Calculated properties

freestanding corundum-type Ga₂O₃ (α phase, R3̄c) nanosheet with (101̄0) faces and a thickness of 10 cation layers, H₂O adsorbed on both surfaces at 3 per 67 Å² each, indexed to lattice parameters 5.0, 5.0 and 13.4 Å by r2SCAN+rVV10 (remark: not checked against measurements) → σ_surf along the 4.99 Å cell vector (tension-positive convention) 0.59 N/m, in-plane surface stress normal to the 4.99 Å lattice vector (positive = tensile) 0.82 N/m, absolute off-diagonal component of the surface stress tensor, with one axis along the 4.99 Å cell edge 0.38 N/m
alpha-Bi₂Te₃, interstitial sodium atom (Naᵢ), μ_i = μ_i(pure element) for every species by rev-vdW-DF2 with HSE06 band edges (remark: a lower state may be missing; not checked against measurements) → formation energy ΔE_f with the Fermi level at the center of the bandgap -0.94 eV, stable charge state q at midgap E_F 1 e
S diffusion along the coincidence interface of Mo(110) with Ti-terminated TiN(111), matched at 14:13 surface cells, rotated by 0.8°, TiN strained by 0.2% and -2.7% by RPBE (remark: the same calculation in r2SCAN missed its lab check; an idealized interface) → ΔE_seg (reference: most stable solute site in bulk Mo, negative = segregation favored) -1.28 eV
periodic bulk crystal of ZnF₂ [P42/mnm], etch reaction ZnF2(s) + 2 Hacnac(g) → Zn(acnac)2(g) + 2 HF(g) (acnac = 4-iminopent-2-en-2-olate) by HSE06-D3(BJ)//r2SCAN+rVV10 (remark: only r2SCAN+rVV10 has a lab check's verdict) → ΔE_rxn per atom removed (overall reaction) 1.62 eV
GaN(0001), with OH on three in four of the top Ga atoms and H2O on the rest, Si atom (in C3H9Si; bonded to 3 C, and to O of the surface) of reacted SiMe3Cl (split into C3H10OSi (with OH from the slab, with no bond to the surface) and Cl (on Ga)), coverage 0.95 per nm² by PBEsol ΔSCF on r2SCAN+rVV10 geometries (remark: its lab check passed, but had no case like this; the slab has an unscreened polarization field; the surface is metastable, as it has a lower form; the slab's own field lowers the top's lines by roughly 0.2 eV against the substrate's; other products may be lower) → binding energy E_b of the silicon 2p3/2 level with respect to the vacuum level of the surface without adsorbates (calibrated to one measured line) 105.74 eV
(Al,Gd):Hf₀.₅Zr₀.₅O₂, tetragonal P42/nmc, 3.12% Al plus 3.12% Gd cation-site substitution with compensating vacancies on 1.56% of O sites, cell and ions relaxed to zero stress, single Hf₁₅Zr₁₅AlGdO₆₃ SQS cell by HSE06 on r2SCAN+rVV10 geometries (remark: not checked against measurements; 4f levels left out) → highest occupied energy level vs. that of the polar Pca2_1 polymorph, aligned on the anions -0.09 eV, conduction-band offset relative to the polar Pca21 phase (anion-aligned) 0.37 eV
interstitial Au impurity in hydrogenated silicon carbonitride dielectric (amorphous SiCN:H, [H] = 39 at.%), averaged over the lowest-energy site in each cell by r2SCAN meta-GGA (remark: not checked against measurements; the glass is a bond-switching model; charge or spin leaves the guest in some cells; a charge between them is left out, as it didn't stay on the guest; inside a band) → (+/3+) level relative to the valence band maximum -0.55 eV
the gas-phase protolysis CuI + HN(CH3)2 → Cu(N(CH3)2) + HI by collision-limit rate theory on ωB97M-V//ωB97X-D3(BJ) (remark: this method missed its lab check on rates; no saddle was found, and the real rate may be far lower; the pair may be trapped as a complex) → log10 of an upper limit on the rate constant (cm³ molecule⁻¹ s⁻¹) at 100 °C in the high-pressure limit -36.7, log10 of an upper limit on the rate constant (cm³ molecule⁻¹ s⁻¹) at 200 °C in the high-pressure limit -31.0, log10 of an upper limit on the rate constant (cm³ molecule⁻¹ s⁻¹) at 300 °C in the high-pressure limit -27.2, log10 of an upper limit on the rate constant (cm³ molecule⁻¹ s⁻¹) at 400 °C in the high-pressure limit -24.5
amorphous SiO2 with 1.4 free OH per nm², etch step (*O)3Si(OH) + HF(g) + NH3(g) → (*O)2SiF(OH) + *OH + NH3(g) (HF breaking the Si-O back bond, with NH3 as the proton's relay), at the Si that starts bonded to O at 1.62, O at 1.64, O at 1.64 and O at 1.66 Å, whose 1.66 Å bond breaks, 1.45 nm² cell by transition-state theory on r2SCAN+rVV10 (remark: this method missed its lab check on barriers; a higher saddle may lie on the way; one patch of a glass that a learned potential made; one site of one small amorphous model; the barrier may be largely the molecule's release from another site; the saddle may be that of another motion; the surface is metastable, as it has a lower form) → log10 of the rate constant in s⁻¹ for passage from the adsorbed state through the TS at 25 °C -4.5, log10 of the rate constant in s⁻¹ for passage from the adsorbed state through the TS at 250 °C 3.1, log10 of the rate constant in s⁻¹ for passage from the adsorbed state through the TS at 600 °C 7.2
cubic HfN [Fm3̄m], substrate-free layer, 1.12 nm thick, parallel to the (110) plane, 7-layer slab by PBEsol on rescaled r2SCAN geometries (remark: not checked against measurements) → energy per atom relative to the bulk crystal at 0 K 0.386 eV/atom, surface excess energy based on nominal area at 0 K 3.04 J/m2
missing oxygen atom near the interface of o-HfO₂(100) on a-SiO₂, depth into orthorhombic HfO₂ from interface 1: 0.7 Å by TASK (remark: one site in one model; a lower state of another sort isn't counted; the same calculation in HSE06 missed its lab check) → E_t − E_V (+2/+1, o-HfO₂) 3.93 eV
layered hexagonal (held flat) AlN with Ca on 8.33% of the cation sites and Zr on 8.33% of the cation sites, clamped to the wurtzite phase's (0001) plane at -3% biaxial strain, one quasi-random Al40Ca4Zr4N48 cell by DFT-LDA (remark: not checked against measurements) → ΔE vs. wurtzite film 558.3 meV per formula unit